{"compound": "CuLaNaTe₄", "space_group": "P4/nmm, No. 129", "method": "r2SCAN+rVV10", "net moment [μB/atom]": 0.0}
{"compound": "SrZrB₂O₆", "space_group": "R3̄, No. 148", "method": "r²SCAN", "density [g/cm³]": 4.02, "energy above competing phases [meV/atom]": -3, "cohesive energy [eV/atom]": 6.86}
{"compound": "MoGdSr₂O₆", "space_group": "P2₁/c, No. 14", "system": "(101̄) slab", "method": "r²SCAN", "remark": "perhaps lowered by a distortion", "surface energy [J/m2]": 1.0}
{"compound": "Al₂Ir₃Ti₃", "space_group": "P4/mmm, No. 123", "method": "r²SCAN", "density [g/cm³]": 10.69, "energy above competing phases [meV/atom]": 128, "cohesive energy [eV/atom]": 6.18, "states at Fermi level [per eV per atom]": 0.53}
{"compound": "calcium ferrite (CaFe₂O₄)", "method": "r2SCAN+U+rVV10", "net moment [μB/atom]": 0.0}
{"compound": "InMg₃", "space_group": "R3̄m, No. 166", "system": "(101̄1) slab", "method": "r²SCAN", "surface energy [J/m2]": 0.6}
{"compound": "Ga₃YSrO₇", "space_group": "Cmm2, No. 35", "method": "r²SCAN", "energy of formation [eV/atom]": -2.7}
{"compound": "ZnBe₄Ru", "space_group": "F4̄3m, No. 216", "method": "r²SCAN", "volume [Å³/atom]": 10}
{"compound": "Zr₃Ba₂S₈", "space_group": "C2/m, No. 12", "method": "r²SCAN", "net moment [μB/atom]": 0.0}
{"compound": "GaPt₄BaGe", "space_group": "Cmmm, No. 65", "method": "r2SCAN+rVV10", "net moment [μB/atom]": 0.0}
{"compound": "Al₂Y₄O", "space_group": "I4/mmm, No. 139", "method": "r2SCAN+rVV10", "shear modulus [GPa]": 41, "Young's modulus [GPa]": 104}
{"compound": "GaHf₃C", "space_group": "Cmcm, No. 63", "system": "(010) slab", "method": "r²SCAN", "work function [eV]": 4.9}
{"compound": "InAcSr", "space_group": "P6₃/mmc, No. 194", "system": "(112̄2) slab", "method": "r²SCAN", "surface energy [J/m2]": 0.8}
{"compound": "ZnSrB₂O₅", "space_group": "C2, No. 5", "method": "r²SCAN", "bulk modulus [GPa]": 68}
{"compound": "Ni5Si2", "space_group": "Cccm", "system": "(110) surface", "method": "r²SCAN", "remark": "on (110), O next to Si, H to Ni", "barrier to splitting gaseous H2O in r2SCAN [eV]": 0.46, "barrier to splitting adsorbed H2O in r2SCAN [eV]": 1.13, "transition-state energy for splitting H2O in r2SCAN [eV]": 0.456}
{"compound": "Co₁₁Er₃B₄", "space_group": "P6/mmm, No. 191", "method": "r²SCAN", "volume [Å³/atom]": 12}